| Compound | Space group | Theory | Formation energy [eV/atom] |
|---|---|---|---|
| cubic iron monohydride | Fm-3m | r2SCAN | 0.06 |